Ba3Ga2Al3 (P63/mmc)
functional: HISS
N(E) within ~0.4 eV of EF: 0.321 states/eV per atom

Sc3TiN4 (Cmmm), O-on-N substitution (next to 5 Sc and 1 Ti), 1 in 16
functional: AM05
N(E) within ~0.4 eV of EF: 0.215 states/eV per atom

BaRh3B2 (P6/mmm), Fe-on-Rh substitution, 1 in 18
functional: GGA-PBEsol
N(E) within ~0.4 eV of EF: 0.328 states/eV per atom

V4Rh4Co (I4/mmm)
functional: r2SCAN+SOC
N(E) within ~0.4 eV of EF: 1.001 states/eV per atom

Pt4GeSi (P4/mmm)
functional: BEEF-vdW
N(E) within ~0.4 eV of EF: 0.288 states/eV per atom

FeCoNi4S8 (I-4m2), neutral S-on-Ni antisite defect, 28-atom cell
functional: LDA
N(E) within ~0.4 eV of EF: 0.586 states/eV per atom

Sr2Au4Ge3As (P-4m2), neutral Au vacancy (site 1 of 3), 30-atom cell
functional: GGA-PBEsol
N(E) within ~0.4 eV of EF: 0.398 states/eV per atom

Ca4RhPd3 (P4/mmm), neutral Pd vacancy defect (site 1 of 3), 32-atom cell
functional: OFR2
N(E) within ~0.4 eV of EF: 0.377 states/eV per atom

YGa4Al (Pmma), neutral Al self-interstitial, 48-atom cell
functional: LDA
N(E) within ~0.4 eV of EF: 0.356 states/eV per atom

LaRhSi2 (P21/m), neutral La vacancy defect, 32-atom cell
functional: HSE
N(E) within ~0.4 eV of EF: 0.331 states/eV per atom

β-Nb2C (P-31m), Si-on-Nb substitution, 1 in 18
functional: vdW-DF3-opt2
N(E) within ~0.4 eV of EF: 0.458 states/eV per atom

WTiMo2Te8 (P-6m2), neutral W-on-Mo antisite defect, 48-atom cell
functional: rev-vdW-DF2
N(E) within ~0.4 eV of EF: 0.276 states/eV per atom

NbPdSi (Pnma)
functional: GGA-PBEsol
N(E) within ~0.4 eV of EF: 0.567 states/eV per atom

V2Fe3Pt3 (Pmmm), neutral vanadium-on-Fe antisite defect (site 1 of 3), 32-atom cell
functional: r²SCAN
remark: doubtful
N(E) within ~0.4 eV of EF: 0.666 states/eV per atom
spin polarization near the Fermi level: -59.25 %
net spin magnetization integrated over the cell: 15.51 Bohr magnetons
maximum local spin moment: 3.068 Bohr magnetons

YRh3Sn2 (P6mm), Sb-on-Sn substitution, 1 in 12
functional: r²SCAN
N(E) within ~0.4 eV of EF: 0.298 states/eV per atom

Ag2Cu3Al2 (P3m1), In-on-Al substitution (site 3 of 4), 25% In
functional: SCAN
N(E) within ~0.4 eV of EF: 0.230 states/eV per atom

Sc8BiSbTe6 (Fmm2)
functional: r2SCAN+SOC
N(E) within ~0.4 eV of EF: 0.604 states/eV per atom

SrHfB2C2 (P-3m1), P-on-C substitution, 1 in 8
functional: r²SCAN
N(E) within ~0.4 eV of EF: 0.237 states/eV per atom

VNiP (P-62m), neutral vanadium vacancy defect, 27-atom cell
functional: HSE
N(E) within ~0.4 eV of EF: 0.445 states/eV per atom

B2 PdAl (Pm-3m), Pb-on-Al substitution, 1 in 16
functional: LDA
N(E) within ~0.4 eV of EF: 0.343 states/eV per atom

LaRhPdGa2 (P4/nmm)
functional: r2SCAN+D3(BJ)
N(E) within ~0.4 eV of EF: 0.499 states/eV per atom

TaCo2Al (Fm-3m), W-on-Al substitution, 1 in 8
functional: LDA (VWN)
N(E) within ~0.4 eV of EF: 0.802 states/eV per atom
spin polarization near the Fermi level: -9.60 %
net spin magnetization integrated over the cell: 16.07 Bohr magnetons
maximum local spin moment: 1.057 Bohr magnetons

TiCu3Al2 (P63/mmc), Zn-on-Al substitution, 1 in 12
functional: HSEsol
N(E) within ~0.4 eV of EF: 0.373 states/eV per atom

HfNi2Si2 (I4/mmm)
functional: GGA-PBEsol
N(E) within ~0.4 eV of EF: 0.538 states/eV per atom

TaW3S2Se6 (P3m1)
functional: r2SCAN+D3(BJ)
N(E) within ~0.4 eV of EF: 0.190 states/eV per atom

Ba4Ca8AlPb3 (Cm)
functional: HSE
N(E) within ~0.4 eV of EF: 0.506 states/eV per atom

Sc5RuNi2 (I4/mcm), neutral Ni vacancy defect, 32-atom cell
functional: HSE
N(E) within ~0.4 eV of EF: 0.638 states/eV per atom

ScMo5 (Cmmm), neutral Sc vacancy, 36-atom cell
functional: HSE12s
N(E) within ~0.4 eV of EF: 0.616 states/eV per atom

Y2RhPd (P4/mmm)
functional: GGA-PBEsol
N(E) within ~0.4 eV of EF: 0.568 states/eV per atom

Pt2GeSi (Pmc21)
functional: r2SCAN+SOC
N(E) within ~0.4 eV of EF: 0.253 states/eV per atom

HfTi5N6 (P4/mmm), S-on-N substitution (site 3 of 4), 1 in 24
functional: r²SCAN
N(E) within ~0.4 eV of EF: 0.406 states/eV per atom

BaSrCa2Pt (P4/mmm), neutral B interstitial, 30-atom cell
functional: rev-vdW-DF2
N(E) within ~0.4 eV of EF: 0.824 states/eV per atom